Simulation summary

| compound | space group | system | lab value | method | remark | result |
|---|---|---|---|---|---|---|
| SrCaInN | Cmcm | substitutional Pb on the Ca site, substituted fraction x = 1/8 | - | HSE | - | density of states N(E) averaged over approximately EF ± 0.4 eV 0.242 states/eV per atom |
| NaScBi2O6 | R3 | - | - | BEEF-vdW | - | calculated widest gap in the density of states around EF 2.260 eV; calculated ε(lowest unoccupied) − ε(highest occupied) 0.737 eV |
| TiNi2Si6(10-10) | P-3m1 | film thickness 12.8 Å | - | HSE | - | density of states N(E) averaged over approximately EF ± 0.2 eV 0.237 states/eV per atom |
| La4InTe3(100) | I4/mmm | film thickness 16.0 Å | - | HSE | - | calculated Eg 0.0 eV |
| VOF2 | Imm2 | sheet, N = 2 layers | - | LDA+U | - | largest atomic spin magnetic moment 1.063 μ_B |
| SrZnBiH(11-20) | P3m1 | film thickness 13.5 Å | - | HSE | - | film thickness (nucleus to nucleus) 13.42 Å; minimum nearest-neighbour distance 1.630 Å |
| Zr3Zn2O | P4132 | - | - | optPBE-vdW | doubtful: it includes the strain energy of another functional's geometry | formation energy from the elements -1.1 eV/atom |
| Pb2CdO2I2 | - | substitutional N on the O site in a sheet, substituted fraction x = 1/10 | - | r²SCAN | - | cell length a 4.041 Å; unit-cell parameter b 12.62 Å; thickness excluding van der Waals radii 4.573 Å; mean distance between the dopant and its 4 nearest neighbours 2.315 Å; relative change in area per atom 0.278 % |
| W2B(101) | I4/mcm | film thickness 5.4 Å | - | AM05 | - | E_vac − EF 3.9 eV |
| Ti2RuAu | P4/mmm | substitutional Ta on the Ti site, substituted fraction x = 1/16 | - | SevenNet-l3i5 (machine-learned potential) | - | substitution energy E_sub 0.7 eV |
| BaAu2SnSe2S2 | C2 | - | - | PET-OMat-S (machine-learned potential) | - | transverse wave speed cT in a polycrystalline solid 1.085 km s⁻¹; Debye temperature derived from elastic moduli 118.0 K |
| NaO | Immm | (010) surface, 4.8 Å film | - | TASK | - | E_vac − E_VBM 3.3 eV |
| CaAlSiN3 | P21 | - | CaAlSiN3 (Cmc21): optical gap 5.3 eV (powder, absorption edge, approximate, diffuse reflection) | N12-SX | - | calculated Eg^dir 4.818 eV; orientationally averaged effective hole mass (harmonic average) 1.724 m_0 |
| AgNO3(001) | P21212 | film thickness 20.4 Å | - | r²SCAN | - | specific surface energy 0.3 J/m² |
| A15 Cr3Rh | - | substitutional Lu on the Rh site, 12.5% Lu doping | - | GGA-PBEsol | doubtful | net spin magnetic moment per cell 1.597 μ_B |
| ZrV2Ga4 | I4/mmm | substitutional Sc on the Zr site, substituted fraction x = 1/4 | - | r²SCAN | - | substitution energy E_sub -0.1 eV |
| HfCoNiGa | F-43m | - | - | PET-OMat-S (machine-learned potential) | - | incompressibility 159 GPa |
| PtSe2Br2 | - | sheet | - | HSE | - | calculated widest gap in the density of states around EF 1.291 eV; calculated ε(lowest unoccupied) − ε(highest occupied) 1.291 eV |
| Pt2SSe2Te | P21 | sheet, 3 layers | - | r2SCAN+rVV10 | - | mean nearest-neighbour distance 2.380 Å; thickness excluding van der Waals radii 10.53 Å; mean layer spacing 4.336 Å |
| Nb6FeSn2 | P31m | neutral Sn on the Nb site (14-fold site), 27 atoms/cell | - | HSE | - | density of states N(E) averaged over approximately EF ± 0.4 eV 0.506 states/eV per atom |
| LaCu2Bi2S2O4 | I4/mmm | neutral Cu on the S site, 33-atom supercell, referenced to the pure elements | - | r2SCAN+D3(BJ)-ATM | - | energy of formation 2.6 eV |
| Sr3AuIn3Ge2(10-10) | P-62m | film thickness 19.6 Å | - | BLYP | - | density of states N(E) averaged over approximately EF ± 0.2 eV 0.366 states/eV per atom |
| Mg2NiBr6 | C2/m | sheet, thickness 1 layer | - | HSE03 | - | magnetization M 0.2 μB per atom |
| TaNbN | P-3m1 | neutral N vacancy (next to 6 Ta), 24-atom cell | - | r²SCAN | - | average displacement of first-nearest-neighbor atoms away from the defect site -0.009 Å; maximum atomic displacement in the host lattice 0.019 Å |